Calculated properties

compound & symmetry & method & volume [Å³ per atom] \\
\hline
Sb₂Sc₃Te & #63 & r²SCAN & 25.9 \\
RuTc & #51 & r²SCAN & 13.8 \\
Ga₂OSe₂ & #36 & r2SCAN+rVV10 & 21.5 \\
bismuth selenochloride & #62 & r2SCAN+rVV10 & 27.9 \\
BaMgO₆Te₂ & #62 & r²SCAN & 18.0 \\
BiIn₇Sb₂Te₆ & #156 & HSE & 37.8 \\
Bi₂Cs₄SnTe₂Zn & #12 & HSE & 47.2 \\
BaHPSr & #12 & r2SCAN+rVV10 & 26.5 \\
Ga₁₀Ge₁₃Sr₄ & #217 & r²SCAN & 22.4 \\
ScHf2ZrN4 & P4/mmm & r²SCAN & 11.6 \\
Al₄B₂Mo₂Os & #65 & r²SCAN & 12.3 \\
Co₃Ge₃Li₂Mn₃Ni & #44 & r²SCAN & 11.9 \\
Tl2In3Ga3Te14 & I-4 & r²SCAN & 34.4 \\
Al₄O₁₂Si₃ & #122 & r²SCAN & 9.3 \\
NdLuF6 & P321 & r²SCAN & 12.0 \\
PdAu2Be3 & Cmcm & r²SCAN & 12.2 \\